Simulation summary

Mo45Si30O25 (amorphous) (prepared by melt quenching, static atoms) was studied in r2SCAN + Kubo-Greenwood on PBEsol geometries (remark: this method missed its lab check on glasses; its elements have begun to separate, so it may depend on the cell's size; a learned potential made the glass), where its residual resistivity ρ0 equals 297 micro-ohm cm. A vacancy of N next to interstitial H in β-Si3N4 (P63/m) (on the N site with 3 Si neighbours at a mean 1.74 Å, net spin 1 μB at charge -1 and 0 μB at charge -2, in a metastable form at charge -1) was studied in r2SCAN (remark: one charge is never the lowest (negative U); such values missed their lab check), where its relaxation energy in charge state -1, from the equilibrium geometry of charge state -2 equals 0.95 eV, its S (q = -1, from the q = -2 geometry) equals 18, its effective phonon energy at charge -1, -1/-2 configuration coordinate equals 46 meV, its relaxation energy in charge state -2, from the equilibrium geometry of charge state -1 equals 1.02 eV, its S (q = -2, from the q = -1 geometry) equals 17 and its effective phonon energy at charge -2, -1/-2 configuration coordinate equals 53 meV.